First-principles data

With PBE, we obtain for GaSBr [P42] a mean atomic volume of 34.9 Å³ per atom.